First-principles data

DFT-r2SCAN predicts that the (0001) surface of Hf2Hg (P63/mmc) has a surface energy of 1.27 J/m².
DFT-r2SCAN gives monoclinic N₁₈Nb₃₅Re(20-1) (Cm) a surface energy of 2.58 J/m².
DFT-r2SCAN gives orthorhombic FeGe₂Ti(010) (Pbam) (remark: perhaps lowered by a distortion) a surface energy of 1.47 J/m².
DFT-r2SCAN predicts that hexagonal Ir₃Re(0001) (P6₃/mmc) has a surface energy of 2.60 J/m².
DFT-r2SCAN predicts that trigonal AlLaO₆W(11-24) (P-31c) has a surface energy of 1.06 J/m².
DFT-r2SCAN predicts that rhombohedral RhSeY₂(10-17) (R-3m) has a surface energy of 0.89 J/m².
DFT-r2SCAN gives tetragonal Hf₇O₃₂PbZr₈(111) (I-42m) a surface energy of 1.30 J/m².
DFT-r2SCAN gives monoclinic Al₄W(11-1) (Cm) a surface energy of 1.58 J/m².
DFT-r2SCAN gives the (331) surface of ScHfPt2 (Fm-3m) a surface energy of 1.44 J/m².
DFT-r2SCAN gives the (01-18) surface of Pd2GaSn3 (R3m) a surface energy of 0.70 J/m².
r2SCAN+rVV10 predicts that cubic AsTc₂V(210) (Fm-3m) has a surface energy of 2.56 J/m².
r2SCAN+rVV10 gives rhombohedral Be₅Hf₃Tl(0001) (R-3m) a surface energy of 0.82 J/m².